We ran r2SCAN on HSE06 geometries on a V(N)-Ge(Si) pair in β-N₄Si₃ (charge -2, spin 1/2, on the N site with 3 Si at a mean 1.74 Å, about Cs symmetry, nucleus: N with 3 Si at 1.73 to 1.74 Å, 3.52 Å from the atom with the most spin, mean of 2 alike) and found that its quadrupole coupling eQVzz/h of ¹⁴N is -2.21 MHz and its net spin on the atom (in its Voronoi cell) is 0.011 electrons.